{"formula": "Rh(acac)(CO)2 on Rh(111) at a precoverage of 11.4 Al per nm²", "case": "1.57 nm² cell, acac: acetylacetonate", "xc": "rev-vdW-DF2", "remark": "the surface itself rearranges; a bond is so stretched that an adsorbate may be little more than its pieces; it may split as it lands; the layer has a lower arrangement that the search missed; the search may have missed a lower arrangement of the layer", "d_min(Rh–Al), adsorbate Rh to surface Al [angstrom]": 2.46, "d_min(C–Al), adsorbate C to surface Al [angstrom]": 2.13, "d_min(O–Al), adsorbate O to surface Al [angstrom]": 1.77, "longest C-C bond length in the adsorbate [angstrom]": 1.53, "largest C-O bond length inside the adsorbate [angstrom]": 1.48, "largest Rh-C bond length inside the adsorbate [angstrom]": 1.92}
{"formula": "RhCl3 adsorbed on Al/Rh-terminated RhAl(110) precovered with 4.9 C2H5 per nm²", "case": "1.01 nm² cell", "xc": "rev-vdW-DF2", "d_min(Rh–Al), adsorbate Rh to surface Al [angstrom]": 2.47, "nearest-neighbour distance from adsorbate Rh to surface Rh [angstrom]": 2.61, "d_min(Cl–Rh), adsorbate Cl to surface Rh [angstrom]": 2.47, "d_min(Cl–Al), adsorbate Cl to surface Al [angstrom]": 2.36, "largest Rh-Cl bond length inside the adsorbate [angstrom]": 2.33}